Computed values

- a-Al28.6La6.3Ti4.3O60.9: r2SCAN+rVV10 (remark: a learned potential made the glass) average Born effective charge of Al 2.84 e, average Born effective charge of La 4.01 e, average Born effective charge of O -2.05 e, average Born effective charge of Ti 4.29 e
- amorphous Y81Al19 oxide: r2SCAN+rVV10 (remark: a learned potential made the glass) average Born effective charge of Al 2.66 e, average Born effective charge of O -2.32 e, average Born effective charge of Y 3.67 e